In2MoWN6 [R3] | optB88-vdW | effective mass of electrons 0.90 m₀
AgInZnGeTe4 [I-4] | LDA | effective mass of electrons 0.25 m₀
Zr3Pt4As4 [I-42m], on the lattice of Zr3Pt4Sb4 | r2SCAN | effective mass of electrons 0.12 m₀
InSbSe3 [P3m1] | rVV10 (remark: doubtful) | effective mass of electrons 0.27 m₀
Pb2CdSeO6 [Fm-3m] | r2SCAN | effective mass of electrons 0.34 m₀
C7BrF4N [Pna21], at 3 GPa | LDA | effective mass of electrons 2.48 m₀
hafnium germanate [P-4m2] | SCAN | effective mass of electrons 0.28 m₀
SiCl2F3I [Cmce], at 2 GPa | N12 | effective mass of electrons 1.58 m₀
Sr2SiH8 [C2/m] | PBEsol | effective mass of electrons 0.59 m₀
Pb4GeSe3Te2 [R-3m], on the lattice of Pb4SnSe3Te2 | LDA | effective mass of electrons 0.12 m₀
ordered Sr5N2Se0.5S1.5 [P1], -3% biaxial strain in the (010) plane | r²SCAN+D3(BJ) | effective mass of electrons 0.33 m₀
CuAgPO3 [Pc] | HSE12s+SOC | effective mass of electrons 1.46 m₀
C2H3As [Cmc21] | vdW-DF-cx | effective mass of electrons 1.31 m₀
ordered ZnSn0.5Si0.5O3 [R3], on the lattice of Zn2SnGeO6 | LDA | effective mass of electrons 0.22 m₀
sodium niobate [Pm-3m], at 4 GPa | v2-sregTM (remark: doubtful) | effective mass of electrons 0.40 m₀
CdSnO2 [Pmm2], at 4 GPa | HISS | effective mass of electrons 0.30 m₀